| Compound | Space group | System | Method | Remark | Result |
|---|---|---|---|---|---|
| MgZn5Se2Te4 | P3m1 | -2.4% (0001) biaxial strain | HSE06 | - | theoretical smallest valence-to-conduction band gap at the same k-point 1.568 eV; hole conductivity effective mass (directional harmonic mean) 0.352 m_e; E_strained − E_unstrained 10.71 meV atom⁻¹; average in-plane stress (tensile positive) -2.557 GPa |
| TiPt9Cu2 | I4/mmm | I4/mmm order with 67% unlike pairs | r²SCAN | - | D_calc 18.20 g/cc; average nearest-neighbour interatomic distance 2.721 Å; lattice parameter a 5.508 Å; c lattice constant 23.21 Å |
| Pb2Mg2SSe3 | P4mm | +3% (110) biaxial strain | M06-SX | - | theoretical energy band gap 1.63 eV |
| LaCoAs | I41md | - | PBEsol | - | N(E) within ~0.2 eV of EF 1.000 states/eV per atom; arithmetic mean of the Voigt and Reuss shear moduli 40.70 GPa; isotropic Young's modulus in the Voigt–Reuss–Hill (VRH) scheme 109.0 GPa; second-order elastic constant C11 158.6 GPa; second-order elastic constant C12 80.92 GPa; second-order elastic constant C13 89.36 GPa |
| InGaAs2 | P3m1 | same cell size and shape as InGaP2 | optB88-vdW | without LO-TO splitting | highest phonon wavenumber at q = 0 (without LO–TO splitting) 274 cm⁻¹ |
| Na3Cu3P2S8 | P1 | - | PBEsol | - | E_f -0.59 eV atom⁻¹ |
| VPdAu | Pmmm | -2% strain applied along the [001] axis | LDA | - | N(E) within ~0.2 eV of EF 0.788 states/eV per atom |
| AuVSe2 | R-3m | at 15 GPa | SG4 | - | mean atomic volume 16.2 Å³/atom |
| Sc4AuAg2In | R-3m | - | PBEsol | without LO-TO splitting | highest phonon wavenumber at q = 0 (without LO–TO splitting) 215 cm⁻¹ |
| Ga2Se2S | Cm | on the lattice of Sb2Se2S | rev-vdW-DF2 | doubtful: the gap is so narrow that the bands may be inverted | hole conductivity effective mass (directional harmonic mean) 0.604 m_e |
| Sr2RuMnO6 | P4/mcc | - | r²SCAN | doubtful: the cells may be in different spin or electronic states, so their differences needn't come from the stated change | energy difference ΔE with respect to the I4/m ordered configuration -43.76 meV atom⁻¹ |
| W2NbAl5 | I4/mmm | - | HSEsol | - | N(E) within ~0.2 eV of EF 0.385 states/eV per atom |